Calculated properties

Calculations on holes in Ca3Ni7B2 (R-3m) with r2SCAN with spin–orbit coupling (remark: The undoped crystal's own electrons and holes change the coefficient by 10 μV/K or more up to 10²¹ per cm³ at 300 K, up to 10²¹ at 600 K and up to 10²¹ at 900 K, and the second set's often at heavier doping and lower temperature too. Those values, of which some even have their sign reversed, hang on the overlap, and on giving electrons and holes the same relaxation time. r2SCAN can close a real gap. HSE06 gives these bands no gap) yield an absolute Seebeck coefficient S(T = 600 K) at doping level N = 1e+18 cm⁻³ of -24 uV/K, an absolute Seebeck coefficient S(T = 600 K) at doping level N = 1e+19 cm⁻³ of -24 uV/K, an absolute Seebeck coefficient S(T = 600 K) at doping level N = 1e+20 cm⁻³ of -23 uV/K and an absolute Seebeck coefficient S(T = 600 K) at doping level N = 1e+21 cm⁻³ of -5 uV/K.
With r2SCAN+rVV10, we obtain for Cu3CsS2 (P-3m1, trigonal) (temperature: 300 K) a cubic anharmonic force as a percentage of the harmonic force at classical thermal displacements of 24, a percentage contribution of four-phonon processes to the scattering of heat-carrying phonons of 15 and a Wigner coherence term as a percentage of total κ_L of 10.
With HSE06, we obtain for the copper 2p3/2 core state in C16 Al2Cu a binding energy below the Fermi energy of 931.67 eV.
Calculations on Ti2AlC MAX phase (P63/mmc) (at 300 K) with r2SCAN (remark: metallic, and in good metals electrons carry most of the heat; the lattice part leaves out scattering by electrons, so may be too high) yield an electronic thermal conductivity LσT at room temperature (Wiedemann–Franz) of 65 W/m·K, an a-axis lattice thermal conductivity of 35 W/m·K, a LTC along the b-axis of 35 W/m·K and a lattice thermal conductivity κ_l in the c direction of 19 W/m·K. In the lab, it shows a thermal conductivity of 26 W/(m K) (211 MAX phase, 298 K, lattice part) and a thermal conductivity of 27 W/(m K) (ceramic).